First-principles data

Compound & Symmetry & System & Method & Remark & Result \\
\hline
Al$_{3}$RhIr$_{2}$Zr$_{3}$ & P$\bar{6}$2m & - & PBEsol & - & theoretical bandgap 0.00 eV \\
B2 AlRh & Pm$\bar{3}$m & (110) biaxial strain, ε = -1% & GW (G0W0 from PBEsol) & - & near-Fermi-level density of states (DOS, window half-width ≈ 0.2 eV) 0.228 states/eV per atom; mean Fermi speed 5.815 10⁵ m/s \\
MgIn2SeS2Te & P1 & on the lattice of MgGa2SeS2Te & PBEsol & without LO-TO splitting & maximum zone-center phonon frequency (no LO-TO splitting) 368 cm^-1 \\
AlAu$_{2}$Mg & P4/mmm & - & r2SCAN & without LO-TO splitting & maximum zone-center phonon frequency (no LO-TO splitting) 267 cm^-1 \\
Zr$_{3}$TaHf$_{2}$N$_{6}$ & R32 & - & SevenNet-l3i5 (machine-learned potential) & - & ΔH$_{f}$ -1.62 eV per atom \\
Nb3AsP2 & P-6m2 & - & r2SCAN+SOC & - & average volume per atom 16.5 A^3/atom \\
GaRuTi & P$\bar{6}$2m & - & r2SCAN & - & mass density 8.253 g cm⁻³; mean nearest-neighbour distance 2.536 angstrom; a-axis lattice constant 6.909 angstrom; c-axis lattice parameter 3.193 angstrom; mean bond length between the Ti site and its 13 nearest neighbours 2.846 angstrom \\
Ga$_{4}$C$_{3}$ & R$\bar{3}$m & (0001) biaxial strain, ε = +1.6% & PBEsol & - & average volume per atom 12.6 A^3/atom \\
TaNi$_{6}$Sb & Cmmm & - & PBEsol & - & ΔH$_{f}$ -0.25 eV per atom \\
Ta$_{2}$LuYO$_{8}$ & C2 & - & LDA & - & theoretical lowest direct bandgap 4.145 eV \\
Al$_{2}$Ru$_{7}$ & P$\bar{3}$m1 & - & PET-OMat-S (machine-learned potential) & - & lowest optical-branch frequency at the BZ center (negative for an imaginary mode) 88.25 cm^-1 \\
Pt$_{2}$W & Immm & - & HSE06 & - & near-Fermi-level density of states (DOS, window half-width ≈ 0.2 eV) 0.431 states/eV per atom; mean Fermi speed 6.839 10⁵ m/s \\
W6PtGa & Pm-3 & - & HSE06 & - & lowest optical-branch frequency at the BZ center (negative for an imaginary mode) 106.1 cm^-1 \\
CsKNa2S2 & P4mm & - & PBEsol & - & theoretical lowest direct bandgap 2.404 eV \\
GaZn$_{2}$Sc & P4/mmm & - & PBEsol & - & average volume per atom 16.1 A^3/atom \\
L12 AgPt$_{3}$ & - & (001) biaxial strain, ε = +0.8% & LDA & doubtful & near-Fermi-level density of states (DOS, window half-width ≈ 0.2 eV) 0.892 states/eV per atom \\
AgRuGa & Pmmm & - & LAK & - & average volume per atom 19.4 A^3/atom \\
CuCo$_{2}$Zr$_{2}$ & Immm & - & PBEsol & - & average volume per atom 14.9 A^3/atom \\
Pb$_{2}$BaF$_{6}$ & Immm & pressure: 2.5 GPa & r2SCAN & - & first-shell Pb bond distance (max.) 2.559 angstrom; volumetric change -3.192 % \\
HfV2PtS8 & C2/m & - & LDA & - & theoretical bandgap 0.00 eV \\
Mg2SnO4 & Cmc21 & at 5 GPa & MACE-MPA-0 (machine-learned potential) & - & average volume per atom 10.6 A^3/atom \\
NbReMo2Se8 & Pmm2 & +3% biaxial strain in the (010) plane, other dimensions held & rVV10 & - & theoretical bandgap 0.00 eV \\
AlGaTeS$_{2}$ & Cmc2$_{1}$ & - & MACE-MPA-0+D3(BJ) (machine-learned potential) & - & ΔH$_{f}$ -0.71 eV per atom \\
In$_{2}$Ag$_{2}$MgSr & P$\bar{3}$m1 & +1.5% [1$\bar{1}$00]/[0001] shear strain & PET-MAD-S 1.6 (machine-learned potential) & - & lowest optical-branch frequency at the BZ center (negative for an imaginary mode) 44.42 cm^-1 \\